DFT results

- Mg segregated at the Σ7 (21-30)[0001] symmetric tilt grain boundary in hcp Ru, substitutional at a Ru site 2.7 Å from the GB plane, one solute per 0.61 nm²: DFT (r2SCAN) (remark: this method missed its lab check) segregation energy from a substitutional site in bulk Ru (negative if bound) -0.87 eV